First-principles data

Calculations on tetragonal LaAuAlSi₂ [I4mm] with HSE06 yield a calculated band gap E_g of 0.00 eV.
With HSE06, we obtain for tetragonal MgCuAl [I4mm] a calculated band gap E_g of 0.00 eV.